{"formula": "CH₄ on hydroxylated m-HfO₂(1̄11) (2.3 terminal OH, 2.3 bridging OH, 2.3 H₂O per nm²)", "case": "not dissociated, surface concentration 0.76E14 cm-2", "xc": "r2SCAN+rVV10", "nearest nonbonded approach of adsorbate H to surface Hf [Å]": 2.77, "largest change in carbon-hydrogen bond length on adsorption [Å]": 0.007}